Calculated properties

trigonal Sn$_4$Ni$_3$Pt$_2$ (space group P3m1); PBEsol; formation energy -0.40 eV/atom